Calculated properties

formula  space group  system  method  remark  result
BiCu  -  two-dimensional (2D) nanosheet  vdW-DF3-opt1  -  density of states within about 0.4 eV of the Fermi level 0.342 states/eV per atom
rock-salt GaTe  Fm-3m  -  HSE12s  -  density of states within about 0.4 eV of the Fermi level 0.348 states/eV per atom
GaIn3Cu2  No. 115  neutral vacancy on the In sublattice (V_In) (site 2 of 3), 24-atom cell  DFT-HSE06  -  density of states within about 0.4 eV of the Fermi level 0.319 states/eV per atom
Cu4Pd5  No. 139  neutral Cu antisite on the Pd site (Cu_Pd) (next to 6 Cu and 6 Pd), 27-atom cell  DFT-HSE06  -  density of states within about 0.4 eV of the Fermi level 0.389 states/eV per atom
Al2Mo5W  No. 115  Mn atom occupying a W lattice site (Mn_W), 1 in 4  DFT-r2SCAN  -  density of states within about 0.4 eV of the Fermi level 0.458 states/eV per atom
L10 MnPt  -  Si atom occupying a Pt lattice site (Si_Pt), 1 in 16  DFT-HSE06  doubtful: the run may have ended in a false, metastable or unconverged electronic or spin state  density of states within about 0.4 eV of the Fermi level 0.270 states/eV per atom; largest spin moment on one atom 4.239 μB
beta-W-type InNb3  -  vanadium atom occupying an In lattice site, 25% V  WC  -  density of states within about 0.4 eV of the Fermi level 1.082 states/eV per atom
Au7Ca  No. 225  neutral Ca antisite on the Au site (Ca_Au) (next to 10 Au and 2 Ca), 32-atom cell  MS1  -  density of states within about 0.4 eV of the Fermi level 0.316 states/eV per atom